Formula, Symmetry, Method, Result
orthorhombic TeO₃, Pnma, DFT-HSE06, net moment 0.00 μB per atom
cubic LiFe₇Co₁₆Sn₇P, F4̄3m, "r²SCAN, at 300 K with vibrations", volume at 300 K with vibrations by r2SCAN 13.02 Å³ per atom
OsTe2, Pa-3, DFT-HSE06, calculated band gap 0.45 eV
CaTiTeO6, P312, DFT-r2SCAN, volume 12.8 Å³ per atom